r²SCAN+rVV10 gives Pca2₁ Hf0.5Zr0.5O2 with 6.25% Lu on cation sites, compensated by vacancies on 1.56% of O sites (one Hf15Zr15Lu2O63 quasi-random supercell as a single-domain (001) film, equibiaxial strain of -2%, Voigt axes set with 1 on the long axis and 3 on the polarization vector counted from the fluorite structure) (remark: not checked against measurements) an elastic constant C11 of 441 GPa, an elastic constant C22 of 398 GPa, an elastic constant C33 of 419 GPa, an elastic constant C23 of 150 GPa, an elastic constant C13 of 143 GPa and an elastic constant C12 of 201 GPa.
r²SCAN+rVV10 predicts that Pca2₁ ZrO2 with 3.12% Mg on cation sites, compensated by vacancies on 1.56% of O sites (one Zr31MgO63 quasi-random supercell as a single-domain (111) film, equibiaxial strain of -2%, Voigt axes set with 1 on the long axis and 3 on the polarization vector counted from the fluorite structure) (remark: not checked against measurements) has an elastic constant C11 of 404 GPa, an elastic constant C22 of 389 GPa, an elastic constant C33 of 372 GPa, an elastic constant C23 of 131 GPa, an elastic constant C13 of 129 GPa and an elastic constant C12 of 168 GPa.
HSE predicts that Gd–Sc co-doped polar o-phase HfO2 (Pca2_1) with Gd on 6.25% and Sc on 6.25% of cation sites, compensated by vacancies on 3.12% of O sites (zero external stress, one Hf28Gd2Sc2O62 SQS supercell, one domain, index 1 for the long axis and 3 for the polar axis, pointing along P relative to fluorite) (remark: not checked against measurements) has an elastic constant C11 of 351 GPa, an elastic constant C22 of 385 GPa, an elastic constant C33 of 394 GPa, an elastic constant C23 of 128 GPa, an elastic constant C13 of 108 GPa and an elastic constant C12 of 136 GPa.
DFT-LDA gives wurtzite AlN with In on 16.7% of the cation sites ((0001) film at -2% biaxial strain, one quasi-random Al40In8N48 cell, single domain) (remark: not checked against measurements) an elastic constant C11 of 388 GPa, an elastic constant C12 of 165 GPa, an elastic constant C13 of 115 GPa, an elastic constant C33 of 407 GPa and an elastic constant C44 of 92 GPa.
GGA-PBEsol predicts that (Ca, Ti)-codoped w-AlN with Ca on 8.33% and Ti on 8.33% of cation sites (zero external stress, random alloy modelled by one Al40Ca4Ti4N48 SQS, no domain walls) (remark: not checked against measurements) has an elastic constant C11 of 316 GPa, an elastic constant C12 of 136 GPa, an elastic constant C13 of 116 GPa, an elastic constant C33 of 272 GPa and an elastic constant C44 of 94 GPa.
DFT-LDA predicts that wurtzite Al0.75Sc0.25N with oxygen substituted on 6.25% of anion sites and a compensating cation-vacancy concentration of 2.08% of cation sites (zero external stress, random alloy modelled by one Al35Sc12N45O3 SQS, no domain walls) (remark: not checked against measurements) has an elastic constant C11 of 312 GPa, an elastic constant C12 of 150 GPa, an elastic constant C13 of 126 GPa, an elastic constant C33 of 234 GPa and an elastic constant C44 of 97 GPa.
GGA-PBEsol gives wurtzite Al0.67Sc0.33N containing 12.5 at.% gadolinium relative to total cations (zero external stress, random alloy modelled by one Al26Sc16Gd6N48 SQS, no domain walls) (remark: not checked against measurements) an elastic constant C11 of 248 GPa, an elastic constant C12 of 144 GPa, an elastic constant C13 of 127 GPa, an elastic constant C33 of 171 GPa and an elastic constant C44 of 89 GPa.
r²SCAN gives polar orthorhombic (Pca21) Hf0.5Zr0.5O2 with Ni on 9.38% of the cation sites and compensating vacancies on 4.69% of the O sites (stress-free, one quasi-random Zr15Hf14Ni3O61 cell, single domain, axis 1 the long one and 3 along the polarization as counted from fluorite) (remark: not checked against measurements) an elastic constant C11 of 324 GPa, an elastic constant C22 of 351 GPa, an elastic constant C33 of 353 GPa, an elastic constant C23 of 118 GPa, an elastic constant C13 of 103 GPa and an elastic constant C12 of 130 GPa.